formula, symmetry, case, functional, remark, result
NbV2N3, No. 187, "neutral missing N atom (next to 3 Nb and 3 V), calculated in a cell of 24 atoms", GGA-PBE, -, density of electronic states g(E) within roughly 0.4 eV on either side of the Fermi level 0.379 states/eV per atom
AuCuY2, No. 225, -, DFT-LDA, -, density of electronic states g(E) within roughly 0.4 eV on either side of the Fermi level 0.713 states/eV per atom
W4GaS8, F-43m, -, GGA-PBEsol, doubtful, density of electronic states g(E) within roughly 0.4 eV on either side of the Fermi level 0.371 states/eV per atom
ZrTiN2, No. 166, "O replacing N, 1/14 substitution", GGA-PBE, -, density of electronic states g(E) within roughly 0.4 eV on either side of the Fermi level 0.412 states/eV per atom
Al2CoRh, No. 123, -, GGA-PBEsol, -, density of electronic states g(E) within roughly 0.4 eV on either side of the Fermi level 0.381 states/eV per atom; spin polarisation of the electronic states near the Fermi level 9.13 %; arithmetic mean of the Voigt and Reuss shear moduli 115.6 GPa; VRH-averaged elastic modulus E 291.3 GPa; C11 319.1 GPa; C12 146.2 GPa
C15 Zn2Hf, No. 227, "neutral interstitial H atom, calculated in a cell of 24 atoms", GGA-PBE, "doubtful: the average over energy may be far from the value at the Fermi level itself, and can even change the other way", density of electronic states g(E) within roughly 0.4 eV on either side of the Fermi level 0.814 states/eV per atom
V3Al, Pm-3n, "Cd substituting for Al, 1 in 8", TPSS, -, density of electronic states g(E) within roughly 0.4 eV on either side of the Fermi level 1.404 states/eV per atom; maximum spin magnetic moment on a single atom 0.001 μB
Sn2Ge2S5Se3, No. 8, -, PBE+D3, doubtful, density of electronic states g(E) within roughly 0.4 eV on either side of the Fermi level 0.122 states/eV per atom
Ga4AsSb3, No. 160, -, DFT-LDA, -, density of electronic states g(E) within roughly 0.4 eV on either side of the Fermi level 0.043 states/eV per atom
Bi2P2S3, No. 12, -, GGA-PBEsol, "doubtful: the cells may differ in a second way, such as a distortion that only some of them made, so their differences needn't come from the stated change", density of electronic states g(E) within roughly 0.4 eV on either side of the Fermi level 0.299 states/eV per atom
NiAl3, Cmmm, "neutral Al vacancy (next to 8 Al and 4 Ni), 48-atom cell", GGA-PBEsol, -, density of electronic states g(E) within roughly 0.4 eV on either side of the Fermi level 0.404 states/eV per atom
TiMgSnTe4, -, "Al replacing Sn in a sheet, 1/4 substitution", GGA-PBE, -, density of electronic states g(E) within roughly 0.4 eV on either side of the Fermi level 0.527 states/eV per atom; spin polarisation of the electronic states near the Fermi level 37.19 %; total magnetization of the cell 2.28 μB; maximum spin magnetic moment on a single atom 0.595 μB
Ag3Li, No. 194, "(0001) biaxial strain, ε∥ = +3%", GGA-PBEsol, -, density of electronic states g(E) within roughly 0.4 eV on either side of the Fermi level 0.295 states/eV per atom
FeB-type zirconium monosilicide, -, "neutral missing Si atom, calculated in a cell of 32 atoms", GGA-PBEsol, -, density of electronic states g(E) within roughly 0.4 eV on either side of the Fermi level 0.448 states/eV per atom
TaWS3Te, P3m1, "neutral S-on-Te antisite, 24-atom cell", DFT-LDA, doubtful, density of electronic states g(E) within roughly 0.4 eV on either side of the Fermi level 0.377 states/eV per atom
TiZr2HfN4, No. 10, "W replacing Zr (site 2 of 2), +1.2% biaxial strain in the (001) plane ({0001} of the parent hexagonal lattice), 25% W doping", rSCAN, -, density of electronic states g(E) within roughly 0.4 eV on either side of the Fermi level 0.382 states/eV per atom
Hf3Zr2N5, C2/m, "Mo substituting for Hf (site 2 of 2), 1 in 9", GGA-PBE, -, density of electronic states g(E) within roughly 0.4 eV on either side of the Fermi level 0.291 states/eV per atom
Fe2PtNi9, P-3m1, -, GGA-PBE, -, density of electronic states g(E) within roughly 0.4 eV on either side of the Fermi level 1.066 states/eV per atom; spin polarisation of the electronic states near the Fermi level -56.87 %; arithmetic mean of the Voigt and Reuss shear moduli 92.90 GPa; VRH-averaged elastic modulus E 241.3 GPa; C11 349.1 GPa; C12 136.1 GPa
Cu3Au-type Zn3Ti, -, "neutral Ti antisite on the Zn site, calculated in a cell of 32 atoms", RPBE, "doubtful: the average over energy may be far from the value at the Fermi level itself, and can even change the other way", density of electronic states g(E) within roughly 0.4 eV on either side of the Fermi level 0.707 states/eV per atom
CdGeN2, P3m1, "Al substituting for Ge, under +1% of biaxial strain in the (0001) plane (on the ordered crystal's own axes), 25% Al", r2SCAN meta-GGA, -, density of electronic states g(E) within roughly 0.4 eV on either side of the Fermi level 0.225 states/eV per atom
WNbSe4, No. 187, "neutral missing Se atom (next to 3 Nb), calculated in a cell of 24 atoms", PBE+D3(BJ), -, density of electronic states g(E) within roughly 0.4 eV on either side of the Fermi level 0.277 states/eV per atom
tetratantalum hafnium pentacarbide, No. 166, "N replacing C (site 1 of 3), 20% N substitution", r2SCAN meta-GGA, -, density of electronic states g(E) within roughly 0.4 eV on either side of the Fermi level 0.267 states/eV per atom
α′-InAg3, -, "neutral missing In atom, calculated in a cell of 32 atoms", GGA-PBE, doubtful, density of electronic states g(E) within roughly 0.4 eV on either side of the Fermi level 0.280 states/eV per atom
RuNi2AgAl4, R-3m, "Si substituting for Al (next to 1 Ag, 6 Al, 4 Ni and 3 Ru), 25% Si", GGA-PBE, -, density of electronic states g(E) within roughly 0.4 eV on either side of the Fermi level 0.357 states/eV per atom
AuPt7, No. 225, -, GGA-PBEsol, -, density of electronic states g(E) within roughly 0.4 eV on either side of the Fermi level 1.292 states/eV per atom
IrRh3O8, No. 12, "In replacing Rh (site 1 of 2), 1/6 substitution", RPBE, -, density of electronic states g(E) within roughly 0.4 eV on either side of the Fermi level 0.549 states/eV per atom
Co7Rh3, No. 156, "Fe replacing Co (site 2 of 7), 4.76% Fe substitution", GGA-PBEsol, -, density of electronic states g(E) within roughly 0.4 eV on either side of the Fermi level 1.209 states/eV per atom; spin polarisation of the electronic states near the Fermi level -20.79 %; total magnetization of the cell 37.94 μB; maximum spin magnetic moment on a single atom 2.514 μB
AlCuNi, No. 156, "neutral interstitial N atom, calculated in a cell of 27 atoms", MS2, -, density of electronic states g(E) within roughly 0.4 eV on either side of the Fermi level 0.565 states/eV per atom
CsCl-type InPd, -, "Ag replacing In, 1/16 substitution", GGA-PBEsol, -, density of electronic states g(E) within roughly 0.4 eV on either side of the Fermi level 0.337 states/eV per atom
WSiC2, P3m1, "neutral Si-on-C antisite (next to 4 Si), 32-atom cell", r2SCAN meta-GGA, -, density of electronic states g(E) within roughly 0.4 eV on either side of the Fermi level 0.285 states/eV per atom
B1 scandium mononitride, -, "Sn replacing Sc, 1/16 substitution", GGA-PBEsol, -, density of electronic states g(E) within roughly 0.4 eV on either side of the Fermi level 0.074 states/eV per atom
Sn2Si5, No. 160, "neutral Si antisite on the Sn site (site 2 of 4), calculated in a cell of 42 atoms", r2SCAN meta-GGA, -, density of electronic states g(E) within roughly 0.4 eV on either side of the Fermi level 0.040 states/eV per atom